Calculated properties

compound  space group  system  theory  mean distance from Pt to its 6 nearest neighbours [Å]  mean distance from Ni to its 6 nearest neighbours [Å]
Ge1 Ni1 Pt1 Ru2 Si3  Pm  2 + 2 superlattice  GGA-PBE  2.526  2.452